Calculated properties

Compound & Symmetry & Case & Functional & Remark & Result \\
\hline
TaNb3V4O20 & Pm & holes & HSE06 + SOC & - & S (900 K, doping 1e+18 cm⁻³) 785 μV K⁻¹; S (900 K, doping 1e+19 cm⁻³) 587 μV K⁻¹; S (900 K, doping 1e+20 cm⁻³) 389 μV K⁻¹; S (900 K, doping 1e+21 cm⁻³) 193 μV K⁻¹ \\
BaCaTaN$_3$ & No. 63 & holes & HSE06 + SOC & - & S (900 K, doping 1e+18 cm⁻³) 795 μV K⁻¹; S (900 K, doping 1e+19 cm⁻³) 597 μV K⁻¹; S (900 K, doping 1e+20 cm⁻³) 399 μV K⁻¹; S (900 K, doping 1e+21 cm⁻³) 208 μV K⁻¹ \\
Bi(SO$_3$)F & No. 11 & holes & HSE06 + SOC & - & S (900 K, doping 1e+18 cm⁻³) 768 μV K⁻¹; S (900 K, doping 1e+19 cm⁻³) 569 μV K⁻¹; S (900 K, doping 1e+20 cm⁻³) 371 μV K⁻¹; S (900 K, doping 1e+21 cm⁻³) 176 μV K⁻¹ \\
As$_2$Se$_3$ & No. 164 & electron carriers & r²SCAN + SOC & The undoped crystal's own electrons and holes change the coefficient by 10 μV/K or more up to 10¹⁸ per cm³ at 600 K and up to 10¹⁹ at 900 K, and the second set's often at heavier doping and lower temperature too. Those values hang on the gap, and on giving electrons and holes the same relaxation time. r2SCAN usually makes a gap too narrow. HSE06 gives these bands a gap of 0.83 eV & S (900 K, doping 1e+18 cm⁻³) -169 μV K⁻¹; S (900 K, doping 1e+19 cm⁻³) -357 μV K⁻¹; S (900 K, doping 1e+20 cm⁻³) -239 μV K⁻¹; S (900 K, doping 1e+21 cm⁻³) -119 μV K⁻¹ \\
ordered Sr$_{0.5}$Ca$_{0.5}$O$_2$ & No. 5 & holes & r²SCAN + SOC & - & S (900 K, doping 1e+18 cm⁻³) 832 μV K⁻¹; S (900 K, doping 1e+19 cm⁻³) 634 μV K⁻¹; S (900 K, doping 1e+20 cm⁻³) 437 μV K⁻¹; S (900 K, doping 1e+21 cm⁻³) 252 μV K⁻¹ \\
Rb2SrCr2O8 & R-3m & electrons & r²SCAN + SOC & - & S (900 K, doping 1e+18 cm⁻³) -831 μV K⁻¹; S (900 K, doping 1e+19 cm⁻³) -633 μV K⁻¹; S (900 K, doping 1e+20 cm⁻³) -434 μV K⁻¹; S (900 K, doping 1e+21 cm⁻³) -236 μV K⁻¹ \\
Ti$_2$CS MAX phase & - & holes & r²SCAN + SOC & The undoped crystal's own electrons and holes change the coefficient by 10 μV/K or more up to 10²¹ per cm³ at 300 K, up to 10²¹ at 600 K and up to 10²¹ at 900 K, and the second set's often at heavier doping and lower temperature too. Those values, of which some even have their sign reversed, hang on the overlap, and on giving electrons and holes the same relaxation time. r2SCAN can close a real gap & S (900 K, doping 1e+18 cm⁻³) -28 μV K⁻¹; S (900 K, doping 1e+19 cm⁻³) -28 μV K⁻¹; S (900 K, doping 1e+20 cm⁻³) -27 μV K⁻¹; S (900 K, doping 1e+21 cm⁻³) -12 μV K⁻¹ \\
KLaPdO3 & C2/m & holes & r²SCAN + SOC & The undoped crystal's own electrons and holes change the coefficient by 10 μV/K or more up to 10¹⁹ per cm³ at 600 K and up to 10²⁰ at 900 K, and the second set's often at heavier doping and lower temperature too. Those values, of which some even have their sign reversed, hang on the gap, and on giving electrons and holes the same relaxation time. r2SCAN usually makes a gap too narrow. HSE06 gives these bands a gap of 2.19 eV & S (900 K, doping 1e+18 cm⁻³) -348 μV K⁻¹; S (900 K, doping 1e+19 cm⁻³) -189 μV K⁻¹; S (900 K, doping 1e+20 cm⁻³) 365 μV K⁻¹; S (900 K, doping 1e+21 cm⁻³) 215 μV K⁻¹ \\
AgHg$_2$InS$_4$ & No. 8 & holes & r²SCAN + SOC & The undoped crystal's own electrons and holes change the coefficient by 10 μV/K or more up to 10¹⁹ per cm³ at 300 K, up to 10²⁰ at 600 K and up to 10²⁰ at 900 K, and the second set's often at heavier doping and lower temperature too. Those values, of which some even have their sign reversed, hang on the gap, and on giving electrons and holes the same relaxation time. r2SCAN usually makes a gap too narrow. HSE06 gives these bands a gap of 0.68 eV & S (900 K, doping 1e+18 cm⁻³) -73 μV K⁻¹; S (900 K, doping 1e+19 cm⁻³) -42 μV K⁻¹; S (900 K, doping 1e+20 cm⁻³) 182 μV K⁻¹; S (900 K, doping 1e+21 cm⁻³) 117 μV K⁻¹ \\
CrB-type VB & No. 63 & holes & r²SCAN + SOC & The undoped crystal's own electrons and holes change the coefficient by 10 μV/K or more up to 10²¹ per cm³ at 300 K, up to 10²¹ at 600 K and up to 10²¹ at 900 K, and the second set's often at heavier doping and lower temperature too. Those values, of which some even have their sign reversed, hang on the overlap, and on giving electrons and holes the same relaxation time. r2SCAN can close a real gap. HSE06 gives these bands no gap & S (900 K, doping 1e+18 cm⁻³) -38 μV K⁻¹; S (900 K, doping 1e+19 cm⁻³) -38 μV K⁻¹; S (900 K, doping 1e+20 cm⁻³) -38 μV K⁻¹; S (900 K, doping 1e+21 cm⁻³) -38 μV K⁻¹ \\
Cu$_2$HgSnS$_4$ & No. 31 & electron carriers & r²SCAN + SOC & The undoped crystal's own electrons and holes change the coefficient by 10 μV/K or more up to 10¹⁸ per cm³ at 300 K, up to 10¹⁹ at 600 K and up to 10¹⁹ at 900 K, and the second set's often at heavier doping and lower temperature too. Those values hang on the gap, and on giving electrons and holes the same relaxation time. r2SCAN usually makes a gap too narrow. HSE06 gives these bands a gap of 0.74 eV & S (900 K, doping 1e+18 cm⁻³) -74 μV K⁻¹; S (900 K, doping 1e+19 cm⁻³) -86 μV K⁻¹; S (900 K, doping 1e+20 cm⁻³) -77 μV K⁻¹ \\
Ag3MoO3F3 & R3 & electrons & HSE06 + SOC & - & S (900 K, doping 1e+18 cm⁻³) -711 μV K⁻¹; S (900 K, doping 1e+19 cm⁻³) -513 μV K⁻¹; S (900 K, doping 1e+20 cm⁻³) -315 μV K⁻¹; S (900 K, doping 1e+21 cm⁻³) -120 μV K⁻¹ \\
CuC$_2$N$_3$ & No. 63 & electron carriers & r²SCAN + SOC & - & S (900 K, doping 1e+18 cm⁻³) -610 μV K⁻¹; S (900 K, doping 1e+19 cm⁻³) -412 μV K⁻¹; S (900 K, doping 1e+20 cm⁻³) -224 μV K⁻¹; S (900 K, doping 1e+21 cm⁻³) -86 μV K⁻¹ \\
Ag2BeSiS4 & I-4 & electrons & r²SCAN + SOC & - & S (900 K, doping 1e+18 cm⁻³) -516 μV K⁻¹; S (900 K, doping 1e+19 cm⁻³) -324 μV K⁻¹; S (900 K, doping 1e+20 cm⁻³) -170 μV K⁻¹ \\
Pt5AlP & P4/mmm & electrons & HSE06 + SOC & - & S (900 K, doping 1e+18 cm⁻³) 1 μV K⁻¹; S (900 K, doping 1e+19 cm⁻³) 1 μV K⁻¹; S (900 K, doping 1e+20 cm⁻³) 0 μV K⁻¹; S (900 K, doping 1e+21 cm⁻³) -11 μV K⁻¹ \\
ZnGa3ON3 & P1 & holes & HSE06 + SOC & - & S (900 K, doping 1e+18 cm⁻³) 780 μV K⁻¹; S (900 K, doping 1e+19 cm⁻³) 582 μV K⁻¹; S (900 K, doping 1e+20 cm⁻³) 385 μV K⁻¹; S (900 K, doping 1e+21 cm⁻³) 200 μV K⁻¹ \\